Calculated properties

Ag2Au10Ca in #2, lithium dopant on a silver site, 1 of 4 replaced
functional: HSE06
ΔE_sub: -1.06 eV

wurtzite InAs, titanium dopant on an indium site, 1 of 18 replaced
functional: r2SCAN+D3(BJ)
remark: doubtful: it includes the strain energy of another functional's geometry
ΔE_sub: 0.13 eV

FeAg2GeSe4 in #6, antimony dopant on a germanium site, 1 of 4 replaced
functional: HSE06
ΔE_sub: 1.15 eV

CuSrO2 in #63, tungsten dopant on a copper site, 1 of 8 replaced
functional: PET-MAD-S 1.6 (machine-learned potential)
ΔE_sub: -0.54 eV

AlGa4As4Sb in #160, zinc dopant on an aluminum site, 1 of 4 replaced
functional: PBEsol
ΔE_sub: 0.68 eV

ZnSr2TeO6 in #12, indium dopant on a zinc site, 1 of 4 replaced
functional: PBEsol
ΔE_sub: 0.43 eV

Mo4V in #166, zirconium dopant on a vanadium site, 1 of 7 replaced
functional: PBEsol
remark: doubtful
ΔE_sub: 0.50 eV

Rh5MnSc2B2 in #127, chromium dopant on a manganese site, 1 of 4 replaced
functional: PET-OMat-S (machine-learned potential)
remark: not the ground state
ΔE_sub: 0.59 eV

β-Li3PO4 in #31, bromine dopant on an oxygen site (site 3 of 3), 1 of 16 replaced
functional: HSE06
ΔE_sub: 6.70 eV

AlMo4GeC2 in #187, lead dopant on a germanium site, 1 of 4 replaced
functional: PBEsol
ΔE_sub: 1.63 eV

Ni12Zr2Si7 in #147, germanium dopant on a silicon site (6-fold site), 1 of 14 replaced
functional: HSE06
ΔE_sub: 0.40 eV

Pd3Ni5Ge4 in Pm, Zn substituting for Pd (site 1 of 3), 1 in 6
functional: r²SCAN
ΔE_sub: 0.67 eV

SnNiPdZr in #216, tantalum dopant on a zirconium site, 1 of 8 replaced
functional: PET-MAD-S 1.6 (machine-learned potential)
ΔE_sub: 1.47 eV

PtSn2Se6 in #12, chlorine dopant on a selenium site (next to 1 Pt and 2 Sn), 1 of 18 replaced
functional: optB88-vdW
remark: doubtful: it includes the strain energy of another functional's geometry
ΔE_sub: -0.56 eV

alpha-quartz SiO2 in P3221, Cd substituting for Si, 1 in 18
functional: PBEsol
ΔE_sub: 10.84 eV

L12 SnPt3 in #221, nickel dopant on a tin site, 1 of 8 replaced
functional: r²SCAN
ΔE_sub: 1.61 eV

ordered BeSe0.25Te0.75 in #115, phosphorus dopant on a tellurium site (site 1 of 2), 1 of 24 replaced
functional: MACE-MPA-0 (machine-learned potential)
ΔE_sub: 0.33 eV

Al2Fe2La2C in #12, lutetium dopant on a lanthanum site, 1 of 8 replaced
functional: PBEsol
ΔE_sub: -0.03 eV

TaMo2CrN2 in P4mm, Nb substituting for Ta, 1 in 4
functional: r²SCAN
remark: doubtful: it includes the strain energy of another functional's geometry
ΔE_sub: -0.04 eV

stannite SnCdCu2Se4, oxygen dopant on a selenium site, 1 of 16 replaced
functional: r²SCAN
ΔE_sub: -0.39 eV

NiAuSb in #216, mercury dopant on a gold site, 1 of 8 replaced
functional: r²SCAN
remark: doubtful
ΔE_sub: 0.27 eV

AuVTi2 in #131, zirconium dopant on a titanium site, 1 of 16 replaced
functional: PET-OMat-S (machine-learned potential)
ΔE_sub: 0.32 eV

hexagonal ZnSe, lead dopant on a zinc site, 1 of 18 replaced
functional: SevenNet-0 (machine-learned potential)
ΔE_sub: 1.22 eV

SrSi2 in #166, potassium dopant on a strontium site, 1 of 8 replaced
functional: HSE06
ΔE_sub: 1.38 eV

hexagonal GaInO3 in #194, phosphorus dopant on a gallium site, 1 of 6 replaced
functional: PBEsol
ΔE_sub: 2.69 eV

CuAu-type PtNi, iridium dopant on a platinum site, 1 of 16 replaced
functional: BEEF-vdW
remark: doubtful: it includes the strain energy of another functional's geometry
ΔE_sub: 0.46 eV

Zr2TiGa2 in C2/m, Mo substituting for Ti, 1 in 7
functional: r2SCAN+SOC
remark: doubtful: it includes the strain energy of another functional's geometry
ΔE_sub: 0.54 eV

Sc2Ir in Fd-3m, W substituting for Sc (6-fold site), 1 in 16
functional: PET-MAD-S 1.6 (machine-learned potential)
ΔE_sub: 0.96 eV

BaSi2 in #12, germanium dopant on a silicon site (site 2 of 2), 1 of 16 replaced
functional: optB88-vdW
remark: doubtful: it includes the strain energy of another functional's geometry
ΔE_sub: -0.25 eV

Zn2Cd4Se5Te in #156, bromine dopant on a selenium site (site 2 of 5), 1 of 15 replaced
functional: r²SCAN
ΔE_sub: 0.96 eV

Cd5MgS6 in #146, zinc dopant on a cadmium site (site 3 of 3), 1 of 20 replaced
functional: PBEsol
ΔE_sub: -0.25 eV

Ba8RhAu4 in R-3m, In substituting for Au (site 1 of 2), 1 in 8
functional: r2SCAN+SOC
remark: doubtful: it includes the strain energy of another functional's geometry
ΔE_sub: 0.99 eV